Simulation summary

We ran B3LYP-D4/C-PCM on the second intermediate in the aqueous cleavage of the Si-Si bond of Si(NH2)3-SiH3 (a cluster model of silicon-rich nitride) by water (3 further explicit waters, in pure water, associative path; at this point: with the bond broken and a new group on the center) and found that its Si-Si distance (bond to the leaving group) is 4.242 Å, its Si-O distance (new bond) is 1.628 Å and its angle between the new bond and the bond to the leaving group is 41 degrees.